Computed values

HSE06 predicts that a vacancy of F in CaF2 (Fm-3m) (net spin 0 μB at charge +1 and 1 μB at charge 0) (remark: such energies were too low in their lab check) has a vertical photoionization energy for electron emission from charge state 0 of 3.75 eV and an E_em for hole capture at q = 0 (vertical, if radiative) of 5.70 eV.

HSE06 on r2SCAN geometries predicts that an O atom (bonded to 2 Ga and 1 Zn; 3.83 Å from the defect) at interstitial H (charge -1; as a hydroxyl; nearest metals Zn at 2.5 Å, Zn at 2.6 Å, Zn at 2.6 Å, Ga at 2.7 Å and In at 2.7 Å) in a-InGaZnO (In:Ga:Zn = 2:1:3) (remark: such values missed their lab check; a learned potential made the glass; it may ionize in a larger cell; metals trap two of the electrons, and in HSE06 such forms are almost never as stable as charge +1) has a ¹⁷O QCC (C_Q) of 3.88 MHz.

rev-vdW-DF2 predicts that the reaction Rh(cod)(Cp)* → Rh(cyclo[CCHCHCHCH])(cod)* + H* on Rh(111) precovered with 7.6 O per nm² (1.57 nm² cell, cod: 1,5-cyclooctadiene) (remark: this method missed its lab check on clean surfaces' barriers; the layer has a lower arrangement that the search missed; the layer rearranges into a higher form than its reference, and a lower one may exist; the search may have missed a lower arrangement of the layer; any barrier to entering the layer is left out) has a transition-state energy referenced to the vapor-phase reactant of -0.80 eV.

r2SCAN molecular dynamics gives one impact of a neutral 15 eV Ar atom on initially bare W(110) after adding 14.2 O per nm² (along the surface normal, aimed 0.1 Å off the outermost atom (O), line of flight 0.11 Å from O located 1.2 Å above the top and 1.60 Å from W at the top, substrate at 0 K, depths positive below the host's highest atom, negative above) (remark: one trajectory, not a mean) a kinetic energy of the impinging particle at a simulation time of 1.3 fs of 15.01 eV, a kinetic energy of the impinging particle at a simulation time of 8.9 fs of 14.87 eV, a kinetic energy of the impinging particle at a simulation time of 16.6 fs of 13.45 eV, a kinetic energy of the impinging particle at a simulation time of 26.3 fs of 5.80 eV, a kinetic energy of the impinging particle at a simulation time of 28.1 fs of 4.24 eV and a kinetic energy of the impinging particle at a simulation time of 67.9 fs of 0.15 eV.

r2SCAN+rVV10 predicts that a Ta atom (in C8H24N4Ta; bonded to 4 N, and to O of the surface) of the adsorbed product of the step O-H* + Ta(NMe2)5 → O-Ta(NMe2)4* + HNMe2 on Ge(100)-(2×1):H,OH with one of each on every dimer and all OH along the same edge of the row (θ = 0.78 nm⁻²) (remark: the product may have lower forms) has a min. Ta-N bond distance of 1.97 Å, a longest Ta–N bond length of 2.05 Å, a Ta(adsorbate)-O(surface) bond distance of 1.96 Å and a height above the topmost non-hydrogen atom of the adsorbate-free surface of 1.9 Å.

r2SCAN gives an O atom (bonded to 2 Ga and 1 Zn; 2.65 Å from the defect) at interstitial H (charge +1; as a hydroxyl; nearest metals Ga at 2.4 Å, Zn at 2.5 Å, Ga at 2.6 Å, Ga at 3.0 Å and Ga at 3.1 Å) in a-Ga-Zn-O (cation ratio Ga:Zn = 2:1) (remark: not checked against measurements; a learned potential made the glass; without the cell's charged background, about 0.2 eV higher per unit of positive charge; with the core hole its sign may differ) an initial-state chemical shift of the O 1s binding energy from its mean in the defect-free film of 0.22 eV and an O 1s BE shift (initial state only, same atom, defective minus pristine) of 0.20 eV.

DD-r2SCAN predicts that W on Al's site in alpha-Al2O3 (R-3c) (net spin 0 μB at charge -3 and 1 μB at charge -4) (remark: one charge is never the lowest (negative U); a lower electronic state was found; an unsure charge correction; one vibration describes it poorly; a lower state was found; from an extrapolated curve; such values missed their lab check) has a Huang–Rhys factor in charge state -4, starting from the geometry of charge state -3 of 56.

HSE06 predicts that C on O's site next to Ti on In's site in bixbyite In2O3 (Ia-3) (charge +2, spin 1/2, on the In site with 6 O at a mean 2.19 Å, about C1 symmetry, nucleus: O with 4 In at 2.11 to 2.25 Å, 3.45 Å from the atom with the most spin) has a p-projected spin magnetization within the atom's PAW sphere of 0.019 electrons.

RPBE//r2SCAN+rVV10 predicts that the reaction Sc* + 3 F* + 3 Si(CH3)3(OCH3)(g) → Sc vacancy + Sc(OCH3)3(g) + 3 SiF(CH3)3(g) at a top Sc atom (originally bonded to 6 F) on hexacoordinate site on the (100) face of ScF3 (lateral cell area of 1.62 nm²) (remark: r2SCAN+rVV10 missed its lab check on which materials etch; includes a rearrangement of the surface; the vacancy's form may be peculiar to r2SCAN+rVV10) has a net reaction energy per atom removed of 4.07 eV.

r2SCAN+rVV10 gives the removal of one surface atom as SiBr2(g) on initially clean Si(111)-(2×2) adatom–rest-atom surface after adsorption of 1.3 Br atoms per nm² (lateral cell area of 1.53 nm²) (remark: not checked against measurements; an upper bound) an E_rem, lowest value among the sites found, any ligands sourced from the surface of 4.37 eV.

rev-vdW-DF2 predicts that solid C4H10BCl3O (SMILES CC[O+](CC)[B-](Cl)(Cl)Cl) (molecular crystal, space group Pbcn, 8 formula units per primitive cell) (remark: this method missed its lab check on differences between like compounds; this functional's sublimation energies depend on the pseudopotentials) has a sublimation energy excluding zero-point and thermal contributions of 100.5 kJ mol⁻¹, an enthalpy change on sublimation at 298 K of 95.7 kJ mol⁻¹, a rigid-molecule static sublimation energy (in-crystal molecular geometry) of 104.4 kJ mol⁻¹ and a conformational energy change from the in-crystal to the relaxed gas-phase geometry of -3.9 kJ mol⁻¹.

r2SCAN ΔSCF predicts that an O atom (neighbours Ga at 1.89 Å (which has 4 O), Ga at 1.90 Å (4 O), Ga at 2.02 Å (4 O); 1.98 Å from the defect) at an O vacancy (charge 0; the missing O was bonded to 3 Ga; nearest metals Ga at 1.5 Å, Ga at 1.7 Å, Ga at 1.9 Å, Ga at 3.6 Å and Ga at 3.6 Å) in a-In-Ga-O (cation ratio In:Ga = 1:5) (remark: not checked against measurements; a learned potential made the glass) has an O 1s XPS binding energy shift vs. the mean over O atoms in the defect-free film of -0.16 eV.